Calculated properties

formula  symmetry  method  result  measured
Ag$_2$CdSiS$_4$  I$\bar{4}$2m  r²SCAN  D$_{calc}$ 4.51 g/cm^3; E$_{hull}$ (compound itself excluded from the hull) 14 meV atom⁻¹  -
Pt2Bi3Sb  P21  vdW-DF-cx  D$_{calc}$ 12.71 g/cm^3; E$_{hull}$ (compound itself excluded from the hull) 9 meV atom⁻¹; N(E$_F$) 0.28 per eV per atom  -
ScRhP  Pnma  r2SCAN+rVV10  D$_{calc}$ 6.61 g/cm^3; E$_{hull}$ (compound itself excluded from the hull) -75 meV atom⁻¹; atomisation energy per atom 5.94 eV/atom; N(E$_F$) 0.63 per eV per atom  -
K$_2$HgSnSe$_4$  I$\bar{4}$2m  r²SCAN  D$_{calc}$ 5.10 g/cm^3; E$_{hull}$ (compound itself excluded from the hull) -12 meV atom⁻¹; atomisation energy per atom 2.81 eV/atom  K2HgSnSe4 (tetragonal): density 5.256 g/cm³ (calculated from X-ray cell)
rock-salt dysprosium bismuthide  -  r²SCAN  D$_{calc}$ 9.87 g/cm^3; E$_{hull}$ (compound itself excluded from the hull) -278 meV atom⁻¹; N(E$_F$) 0.11 per eV per atom  -
Sr2Au  Pnnm  r²SCAN  D$_{calc}$ 4.95 g/cm^3; E$_{hull}$ (compound itself excluded from the hull) 2 meV atom⁻¹; atomisation energy per atom 2.93 eV/atom; N(E$_F$) 0.55 per eV per atom  -
Ruddlesden-Popper Sr$_3$Cr$_2$O$_7$  -  r2SCAN+U  D$_{calc}$ 5.41 g/cm^3; E$_{hull}$ (compound itself excluded from the hull) 14 meV atom⁻¹  -
Y$_4$BS$_3$  Pm$\bar{3}$m  r²SCAN  D$_{calc}$ 4.65 g/cm^3; E$_{hull}$ (compound itself excluded from the hull) 57 meV atom⁻¹; atomisation energy per atom 5.77 eV/atom; N(E$_F$) 0.24 per eV per atom  -
V2NiGa  Immm  r²SCAN  D$_{calc}$ 7.46 g/cm^3; E$_{hull}$ (compound itself excluded from the hull) 1 meV atom⁻¹; atomisation energy per atom 4.51 eV/atom; N(E$_F$) 0.67 per eV per atom  -
Hf$_2$TcAl  P4/mmm  r²SCAN  D$_{calc}$ 11.15 g/cm^3; E$_{hull}$ (compound itself excluded from the hull) -7 meV atom⁻¹; atomisation energy per atom 6.19 eV/atom; N(E$_F$) 0.24 per eV per atom  -
Sr$_2$GeSe$_2$S$_2$  Ama2  r²SCAN  D$_{calc}$ 4.09 g/cm^3; E$_{hull}$ (compound itself excluded from the hull) -18 meV atom⁻¹; atomisation energy per atom 4.22 eV/atom  -
SrCu$_3$As$_2$  C2/m  r²SCAN  D$_{calc}$ 6.64 g/cm^3; E$_{hull}$ (compound itself excluded from the hull) 5 meV atom⁻¹; atomisation energy per atom 3.71 eV/atom; N(E$_F$) 0.27 per eV per atom  -